Relaxed structures from a DFT study of these cases:
- tetrakis(dimethylamido)hafnium adsorbed on a full inhibitor layer of aniline (bound by aniline → aniline*; 1.3 per nm²) on bare Ir(111)
- the reaction Hf(NMe2)4 → C8H23HfN4* + H* (by C-H scission; Hf(NMe2)4 = tetrakis(dimethylamido)hafnium) at a full inhibitor layer of aniline (bound by aniline → aniline*; 1.3 per nm²) on bare Ir(111)
- tetrakis(dimethylamido)hafnium adsorbed on a full inhibitor layer of aniline (bound by aniline → aniline*; 1.3 per nm²), less one molecule per cell, on bare Ir(111)
- the reaction Hf(NMe2)4 → C8H23HfN4* + H* (by C-H scission; Hf(NMe2)4 = tetrakis(dimethylamido)hafnium) at a full inhibitor layer of aniline (bound by aniline → aniline*; 1.3 per nm²), less one molecule per cell, on bare Ir(111)

They can include metastable forms and reference structures, such as a clean host or a free molecule. Learned potentials proposed many of the starting structures, and made any amorphous part.

A slab (C14H31HfIr100N5), relaxed in r2SCAN+rVV10 with the first 50 atoms held:
151
Lattice="13.5546 0 0 -6.7773 11.7386 0 0 0 25" pbc="T T F"
Ir 0 1.565 6
Ir 2.711 1.565 6
Ir 5.422 1.565 6
Ir 8.133 1.565 6
Ir 10.844 1.565 6
Ir -1.355 3.913 6
Ir 1.356 3.913 6
Ir 4.066 3.913 6
Ir 6.777 3.913 6
Ir 9.488 3.913 6
Ir -2.711 6.261 6
Ir 0 6.261 6
Ir 2.711 6.261 6
Ir 5.422 6.261 6
Ir 8.133 6.261 6
Ir -4.066 8.608 6
Ir -1.355 8.608 6
Ir 1.356 8.608 6
Ir 4.066 8.608 6
Ir 6.777 8.608 6
Ir -5.422 10.956 6
Ir -2.711 10.956 6
Ir 0 10.956 6
Ir 2.711 10.956 6
Ir 5.422 10.956 6
Ir 1.355 0.783 8.213
Ir 4.066 0.783 8.213
Ir 6.777 0.783 8.213
Ir 9.488 0.783 8.213
Ir 12.199 0.783 8.213
Ir 0 3.13 8.213
Ir 2.711 3.13 8.213
Ir 5.422 3.13 8.213
Ir 8.133 3.13 8.213
Ir 10.844 3.13 8.213
Ir -1.356 5.478 8.213
Ir 1.355 5.478 8.213
Ir 4.066 5.478 8.213
Ir 6.777 5.478 8.213
Ir 9.488 5.478 8.213
Ir -2.711 7.826 8.213
Ir 0 7.826 8.213
Ir 2.711 7.826 8.213
Ir 5.422 7.826 8.213
Ir 8.133 7.826 8.213
Ir -4.066 10.174 8.213
Ir -1.355 10.174 8.213
Ir 1.355 10.174 8.213
Ir 4.066 10.174 8.213
Ir 6.777 10.174 8.213
Ir 0.001 0.004 10.397
Ir 2.712 0.012 10.375
Ir 5.422 0.009 10.4
Ir -1.33 2.336 10.415
Ir 6.757 2.342 10.394
Ir 9.487 2.341 10.38
Ir 1.366 2.354 10.388
Ir 4.059 2.353 10.405
Ir -2.699 4.687 10.379
Ir 0.021 4.684 10.397
Ir 2.718 4.696 10.406
Ir 5.406 4.684 10.4
Ir 8.126 4.687 10.38
Ir -4.063 7.035 10.374
Ir -1.344 7.038 10.374
Ir 6.773 7.04 10.372
Ir 1.369 7.057 10.409
Ir 4.061 7.062 10.41
Ir -2.707 9.394 10.372
Ir 0.024 9.389 10.416
Ir 5.404 9.39 10.395
Ir 8.135 9.383 10.357
Ir 1.361 11.725 10.409
Ir 4.056 11.724 10.412
Ir 2.712 9.396 10.517
Ir 8.114 1.601 12.538
Ir 10.834 1.604 12.542
Ir 6.818 3.935 12.545
Ir -0.026 6.237 12.536
Ir 2.715 6.292 12.548
Ir 5.456 6.265 12.545
Ir -1.391 8.586 12.536
Ir 6.815 8.593 12.527
Ir -5.425 10.892 12.527
Ir -2.711 10.896 12.533
Ir -0.022 1.549 12.625
Ir 2.694 1.487 12.62
Ir -1.363 3.924 12.559
Ir 1.362 3.937 12.626
Ir 9.496 3.929 12.557
Ir -2.718 6.248 12.553
Ir 8.15 6.252 12.553
Ir -4.066 8.59 12.55
Ir -0.019 10.975 12.555
Ir 5.438 10.956 12.551
Ir 5.393 1.542 12.708
Ir 4.116 3.971 12.709
Ir 1.268 8.574 12.803
Ir 4.153 8.585 12.786
Ir 2.702 11.065 12.78
C 2.01 2.028 14.603
C 1.994 3.498 14.635
C 3.201 1.233 14.698
N 0.678 1.458 14.719
C 4.565 1.837 14.707
C 3.347 4.074 14.736
C 4.548 3.308 14.759
N 2.655 11.541 14.943
H 3.112 0.202 15.031
H 0.696 0.475 14.983
H 10.611 1.562 14.957
H -0.121 6.432 15.001
N 0.864 8.31 14.98
H -1.249 8.502 14.975
N 4.595 8.512 14.965
H 6.715 8.53 14.952
H 5.962 10.124 15.033
H 8.201 1.523 15.131
H 5.446 3.789 15.135
H 3.399 5.073 15.134
H 1.637 6.344 15.056
H 5.187 6.478 15.103
Hf 2.683 9.427 15.108
H 0.549 11.736 15.101
H 11.519 0.063 15.189
H -0.38 10.022 15.16
H 0.087 1.995 15.349
H 1.266 3.924 15.333
C 10.583 0.565 15.435
H 5.26 1.364 15.403
C 0.783 6.913 15.416
C -0.363 8.971 15.441
C 5.869 9.095 15.383
C 8.235 0.474 15.468
H 3.486 6.81 15.478
C 4.5 7.193 15.586
H 10.497 0.709 16.518
H 0.727 6.854 16.509
H -0.464 8.876 16.528
H 5.959 9.051 16.474
H 8.258 0.447 16.566
H 4.73 7.264 16.656
N 2.669 9.404 17.206
H 4.493 10.481 17.196
H 0.933 8.348 17.767
C 3.78 10.036 17.891
C 1.796 8.838 18.208
H 4.339 9.315 18.513
H 3.44 10.837 18.567
H 2.321 8.092 18.828
H 1.419 9.61 18.9

A slab (C14H31HfIr100N5), relaxed in r2SCAN+rVV10 with the first 50 atoms held:
151
Lattice="13.5546 0 0 -6.7773 11.7386 0 0 0 25" pbc="T T F"
Ir 0 1.565 6
Ir 2.711 1.565 6
Ir 5.422 1.565 6
Ir 8.133 1.565 6
Ir 10.844 1.565 6
Ir -1.355 3.913 6
Ir 1.356 3.913 6
Ir 4.066 3.913 6
Ir 6.777 3.913 6
Ir 9.488 3.913 6
Ir -2.711 6.261 6
Ir 0 6.261 6
Ir 2.711 6.261 6
Ir 5.422 6.261 6
Ir 8.133 6.261 6
Ir -4.066 8.608 6
Ir -1.355 8.608 6
Ir 1.356 8.608 6
Ir 4.066 8.608 6
Ir 6.777 8.608 6
Ir -5.422 10.956 6
Ir -2.711 10.956 6
Ir 0 10.956 6
Ir 2.711 10.956 6
Ir 5.422 10.956 6
Ir 1.355 0.783 8.213
Ir 4.066 0.783 8.213
Ir 6.777 0.783 8.213
Ir 9.488 0.783 8.213
Ir 12.199 0.783 8.213
Ir 0 3.13 8.213
Ir 2.711 3.13 8.213
Ir 5.422 3.13 8.213
Ir 8.133 3.13 8.213
Ir 10.844 3.13 8.213
Ir -1.356 5.478 8.213
Ir 1.355 5.478 8.213
Ir 4.066 5.478 8.213
Ir 6.777 5.478 8.213
Ir 9.488 5.478 8.213
Ir -2.711 7.826 8.213
Ir 0 7.826 8.213
Ir 2.711 7.826 8.213
Ir 5.422 7.826 8.213
Ir 8.133 7.826 8.213
Ir -4.066 10.174 8.213
Ir -1.355 10.174 8.213
Ir 1.355 10.174 8.213
Ir 4.066 10.174 8.213
Ir 6.777 10.174 8.213
Ir 0.001 0.009 10.39
Ir 2.712 0.005 10.39
Ir 5.425 0.01 10.398
Ir 8.124 0 10.391
Ir 10.835 -0.001 10.38
Ir -1.341 2.34 10.416
Ir 6.768 2.35 10.399
Ir 1.364 2.353 10.389
Ir 4.063 2.351 10.41
Ir 9.485 2.361 10.406
Ir -2.716 4.708 10.447
Ir 0.011 4.684 10.397
Ir 2.72 4.687 10.399
Ir 5.418 4.685 10.404
Ir -4.051 7.017 10.43
Ir -1.347 7.043 10.378
Ir 1.357 7.047 10.376
Ir 4.07 7.04 10.371
Ir 6.788 7.031 10.388
Ir -5.414 9.375 10.358
Ir -2.699 9.38 10.389
Ir -0.011 9.39 10.408
Ir 2.7 9.395 10.382
Ir 5.417 9.389 10.367
Ir 8.15 4.702 10.468
Ir 10.826 1.535 12.544
Ir -1.342 3.898 12.549
Ir 0.048 6.256 12.521
Ir 2.721 6.322 12.539
Ir 5.412 6.285 12.539
Ir -4.094 8.633 12.531
Ir 6.753 8.631 12.525
Ir -5.44 10.901 12.524
Ir -2.707 10.913 12.534
Ir -0.024 1.537 12.62
Ir 2.684 1.49 12.629
Ir 8.109 1.552 12.554
Ir 1.359 3.928 12.617
Ir 6.785 3.915 12.558
Ir 1.359 8.583 12.581
Ir 4.071 8.616 12.554
Ir 5.402 10.936 12.557
Ir -0.034 10.979 12.589
Ir 2.738 10.965 12.589
Ir 5.388 1.551 12.722
Ir 4.106 3.977 12.719
Ir -2.631 6.253 12.738
Ir -1.383 8.597 12.666
Ir 9.494 3.842 12.793
Ir 8.071 6.316 12.774
H 1.363 10.166 13.592
C 1.982 2.042 14.606
C 1.954 3.517 14.633
C 3.172 1.248 14.709
N 0.655 1.46 14.717
C 4.527 1.86 14.718
C 3.3 4.112 14.738
C -1.765 8.18 14.689
C 4.493 3.331 14.769
H -0.016 6.243 14.843
N -2.088 6.751 14.8
N 7.817 6.675 14.931
H 3.084 0.219 15.048
H 0.672 0.473 14.967
H 8.366 1.755 15.028
N 9.565 3.501 14.994
H -2.601 8.794 15.033
H 11.659 3.228 15.086
H 3.346 5.13 15.113
Hf 9.651 5.652 15.085
H 5.714 6.524 15.134
H -4.713 8.531 15.067
H 7.086 8.667 15.077
H 10.728 1.735 15.171
H 7.472 3.258 15.229
H 5.374 3.801 15.177
H 1.219 3.941 15.325
H 6.614 5.015 15.322
H -0.872 8.414 15.276
H 5.23 1.391 15.408
H 0.061 1.979 15.359
H -1.106 4.957 15.367
C -0.955 6.036 15.395
C 7.927 8.051 15.432
C 8.402 2.757 15.491
C 10.747 2.788 15.496
C 6.636 6.077 15.542
H -0.825 6.362 16.432
H 7.932 8.034 16.529
H 8.471 2.624 16.578
H 10.762 2.827 16.595
H 6.656 6.23 16.629
N 9.812 5.927 17.144
H -2.465 7.598 17.221
H 8.345 4.454 17.513
C -3.031 6.944 17.886
C 8.981 5.161 18.05
H -3.725 7.58 18.46
H 8.314 5.811 18.64
H -2.33 6.509 18.617
H 9.579 4.582 18.773
